First-principles data

* alpha-Mg3Sb2: HSE06 + SOC intrinsic electrical conductivity in the a direction divided by the relaxation time at 300 K 0.00015 ×10¹⁸ per Ω m s, intrinsic electrical conductivity in the a direction divided by the relaxation time at 600 K 0.049 ×10¹⁸ per Ω m s, intrinsic electrical conductivity in the a direction divided by the relaxation time at 900 K 0.46 ×10¹⁸ per Ω m s, σc/τ (undoped, 300 K) 0.00034 ×10¹⁸ per Ω m s, σc/τ (undoped, 600 K) 0.10 ×10¹⁸ per Ω m s, σc/τ (undoped, 900 K) 0.81 ×10¹⁸ per Ω m s